Calculated properties

Within r²SCAN, the (001) surface of NiGe (space group P4/nmm) (4.8 Å film) is found to have an average nearest-neighbor distance of 2.326 Å, a separation of the film's two opposite outermost atomic planes of 3.154 Å and a closest atom–atom distance of 2.326 Å.
Within PET-OMat-S (machine-learned potential), Sc2Zr3Ni2 (space group C2/m) is found to have a ΔE_f of -0.25 eV/atom.
Ge on the Ga site (Ge_{Ga}) (site 3 of 4) in Ga4Al3N5P2 (space group Cm) (1/8 substitution) was studied in r²SCAN+D3(BJ), where its energy of substitution equals 2.25 eV.
a Sc6RhAs2(10-10) slab (space group P-62m) (film thickness 19.0 Å) was studied in HSE06 (remark: doubtful: it includes the strain energy of another functional's geometry), where its surface energy γ equals 0.84 J/m2.
Within PBEsol, Zn on the Si site (Zn_{Si}) in SrAgCuSi2 (space group I-4m2) (1/10 substitution) is found to have an energy of substitution of 0.68 eV.
A neutral vacant S site (Va_{S}) in Cs2Ni3S4 (space group Fmmm) (supercell size: 36 atoms) was studied in HSE06, where its computed largest E_g near the Fermi energy equals 1.699 eV and its computed electronic gap between occupied and empty levels equals 1.699 eV.
Within PBEsol, CsHO (space group Cmc2_1) is found to have a volume per atom of 17.5 Å³ per atom.
Sn on the In site (Sn_{In}) in NaAgIn2Te4 (space group I-42m) (1/10 substitution) was studied in BEEF-vdW (remark: doubtful: the k-mesh, or the interpolation on it, may be too coarse), where its total spin moment per cell equals 0.248 Bohr magnetons and its maximum atom-resolved spin moment equals 0.035 Bohr magnetons.
a CoNiB(010) slab (space group Fdd2) (film thickness 9.2 Å) was studied in LDA (remark: doubtful: it includes the strain energy of another functional's geometry), where its surface energy γ equals 2.81 J/m2.
Within HSE06, a (100) film of BaPdGe3 (about 9 Å thick, with Pt for the outermost Pd) is found to have a work function φ of 3.85 eV.
AuAlS2 (space group R-3m) was studied in TASK, where its computed band gap E_g equals 2.84 eV.
Within HSE06, Cl on the O site (Cl_{O}) (4-fold site) in RhPt2ZnO6 (space group Cmmm) (1/18 substitution) is found to have a total spin moment per cell of 0.666 Bohr magnetons and a maximum atom-resolved spin moment of 0.232 Bohr magnetons.
Within r²SCAN+SOC, a RhPt2Pd8(001) slab (space group C2/m) (film thickness 5.9 Å) is found to have an average DOS within approximately ±0.2 eV of the Fermi level of 1.847 states/eV per atom.
Within r²SCAN, the (110) surface of Nb6CP2 (space group C2/m) (12.7 Å film) is found to have an average nearest-neighbor distance of 2.315 Å, a separation of the film's two opposite outermost atomic planes of 11.65 Å and a closest atom–atom distance of 2.043 Å.
IrRh2Ni5 (space group I4/mmm) was studied in PBEsol, where its average DOS within approximately ±0.4 eV of the Fermi level equals 1.667 states/eV per atom, its spin polarization near E_F equals -17.13 % and its maximum atom-resolved spin moment equals 0.718 Bohr magnetons.
Within LDA, a TiAl2(100) slab (space group Pmmn) (film thickness 7.7 Å) is found to have a work function φ of 3.58 eV.